Calculated properties

Task: estimate the PBE result for caesium lead iodide (CsPbI3) (space group Pm-3m).
Answer: electron effective mass 0.18 m_e